Q: What does PET-MAD-S 1.6 (machine-learned potential) give for Si3As4 (#215) (-4.5% uniaxial strain along [111], other dimensions held) (remark: without LO-TO splitting)?
A: The highest zone-center phonon frequency is 452 cm-1.

Task: estimate the TPSS result for PtBaGe (#198).
Answer: density of states within about 0.4 eV of the Fermi level 0.295 states/eV per atom

Q: What does PET-OMAD-S (machine-learned potential) give for Ag3Zr2Hf (#139) (remark: without LO-TO splitting)?
A: The highest zone-center phonon frequency is 197 cm-1.

Task: estimate the r2SCAN result for Ir8Fe (#139) (+3% biaxial strain in the (001) plane).
Answer: net magnetic moment 0.2 μB/atom

Task: estimate the r2SCAN+rVV10 result for triclinic rubrene (C42H28) (remark: doubtful).
Answer: mean electron effective mass 4.73 m_e

Q: What does rVV10 give for C14H4S12 (#2) (+2.4% biaxial strain in the (010) plane) (remark: doubtful)?
A: The mean electron effective mass is 2.63 m_e.

Task: estimate the PBEsol result for Hf5C4O (Immm).
Answer: formation energy -1.4 eV/atom

Task: estimate the PET-OMAD-S (machine-learned potential) result for AuSnSb (P3m1) (remark: without LO-TO splitting).
Answer: highest zone-center phonon frequency 132 cm-1